Within PBEsol, Tl substituting for Cd (site 4 of 4) in Cd4Zn4SSe7 [Pm] (1 in 8) (remark: doubtful) is found to have a total spin moment m<sub>s</sub> of the cell of 0.259 Bohr magnetons and a highest spin moment of any atom of 0.048 Bohr magnetons.

Within PBEsol+U, As<sub>P</sub> in monoclinic MgCrP<sub>2</sub>O<sub>7</sub> [No. 5] (dopant: As, 12.5%) is found to have a total spin moment m<sub>s</sub> of the cell of 16 Bohr magnetons and a highest spin moment of any atom of 3.844 Bohr magnetons.

Within TPSS, Al<sub>Ge</sub> (3-fold site) in rhombohedral ZrGe<sub>2</sub>N<sub>4</sub> [No. 160] (1 in every 8 substituted) is found to have a total spin moment m<sub>s</sub> of the cell of 1 Bohr magnetons and a highest spin moment of any atom of 0.069 Bohr magnetons.

Rh<sub>Co</sub> (q = 0) in tetragonal Ti<sub>4</sub>RhCo [No. 123] (24 atoms per supercell) was studied in LDA (remark: doubtful), where its total spin moment m<sub>s</sub> of the cell equals 0.001 Bohr magnetons and its highest spin moment of any atom equals 0.001 Bohr magnetons.

Ni<sub>Li</sub> in monoclinic LiH<sub>3</sub>NI [No. 4] (1 in every 12 substituted) was studied in rVV10, where its total spin moment m<sub>s</sub> of the cell equals 1 Bohr magnetons and its highest spin moment of any atom equals 0.841 Bohr magnetons.

A neutral P interstitial in Al7P4As3 [P1] (28-atom cell) was studied in TASK, where its total spin moment m<sub>s</sub> of the cell equals 1 Bohr magnetons and its highest spin moment of any atom equals 0.144 Bohr magnetons.

Ga<sub>Hg</sub> in tetragonal AgHg<sub>2</sub>AlTe<sub>4</sub> [No. 121] (1 in every 8 substituted) was studied in HSE06 (remark: doubtful), where its total spin moment m<sub>s</sub> of the cell equals 1 Bohr magnetons.

Sc<sub>Hf</sub> in o-hafnium oxide [No. 29] (1 in every 8 substituted) was studied in LDA, where its total spin moment m<sub>s</sub> of the cell equals 0.967 Bohr magnetons and its highest spin moment of any atom equals 0.349 Bohr magnetons.

Cu<sub>Sr</sub> (q = 0) in orthorhombic SrCuBiS<sub>3</sub> [No. 63] (36 atoms per supercell) was studied in PBEsol, where its total spin moment m<sub>s</sub> of the cell equals 1 Bohr magnetons and its highest spin moment of any atom equals 0.258 Bohr magnetons.

A neutral Ga-on-Ni antisite in NiGaAlO4 [Imma] (28-atom cell) was studied in r2SCAN-L (remark: not the ground state; doubtful: the moment doesn't fit the electron count, so bands are partly filled on this k-mesh), where its total spin moment m<sub>s</sub> of the cell equals 5.292 Bohr magnetons and its highest spin moment of any atom equals 1.493 Bohr magnetons.

Within rVV10, H<sub>i</sub> (q = 0) in trigonal Y<sub>2</sub>H<sub>2</sub>ClI<sub>3</sub> [No. 156] (32 atoms per supercell) is found to have a total spin moment m<sub>s</sub> of the cell of 1 Bohr magnetons and a highest spin moment of any atom of 0.097 Bohr magnetons.

Within r2SCAN+D3(BJ)-ATM, Sc<sub>Sn</sub> in orthorhombic Sr<sub>2</sub>SnO<sub>4</sub> (strontium orthostannate) [No. 64] (dopant: Sc, 16.7%) is found to have a total spin moment m<sub>s</sub> of the cell of 0.999 Bohr magnetons and a highest spin moment of any atom of 0.237 Bohr magnetons.

Within r2SCAN+D3(BJ), Bi<sub>Te</sub> (site 1 of 4) in monoclinic ordered In<sub>0.875</sub>Ga<sub>0.125</sub>Te<sub>0.5</sub>Se<sub>0.5</sub> [No. 6] (1 in every 8 substituted) (remark: doubtful: the moment doesn't fit the electron count, so bands are partly filled on this k-mesh) is found to have a total spin moment m<sub>s</sub> of the cell of 0.556 Bohr magnetons and a highest spin moment of any atom of 0.186 Bohr magnetons.

Ca<sub>i</sub> (q = 0) in hexagonal CaPdO<sub>3</sub> [No. 182] (30 atoms per supercell) was studied in mBJ, where its total spin moment m<sub>s</sub> of the cell equals 2 Bohr magnetons and its highest spin moment of any atom equals 0.414 Bohr magnetons.

Within PBEsol, As<sub>Te</sub> (site 2 of 4) in trigonal Cd<sub>5</sub>ZnSe<sub>2</sub>Te<sub>4</sub> [No. 156] (1 in every 16 substituted) (remark: doubtful) is found to have a total spin moment m<sub>s</sub> of the cell of 0.370 Bohr magnetons and a highest spin moment of any atom of 0.065 Bohr magnetons.

Within PBEsol, La substituting for Ba in BaSF [C2/m] (1 in 8) is found to have a total spin moment m<sub>s</sub> of the cell of 1 Bohr magnetons and a highest spin moment of any atom of 0.386 Bohr magnetons.